First-principles data

compound, system, method, remark, ¹⁷⁷Hf Fermi contact hyperfine interaction [MHz], dipolar ¹⁷⁷Hf hyperfine coupling constant T (A∥ = a_iso + 2T) [MHz]
monoclinic HfO2, "iridium interstitial (Ir_i), charge +2, spin 1/2, about Ci symmetry, nucleus: Hf with 7 O at 2.04 to 2.23 Å, 7.03 Å from the atom with the most spin, mean of 2 alike", hybrid DFT (HSE06), hardly checked against measurements for such a metal; the isotropic part lacks core polarization, 2.06, 0.11